formula  space group  case  method  shortest O-Cu distance [Å]
cubic copper (Cu)  Fm-3m, cubic  Ni_Cu + O_i defect complex, 108-site supercell, pair separation 3.15 Å, 3 common host neighbors, O coordinated by 6 Cu  r²SCAN  1.96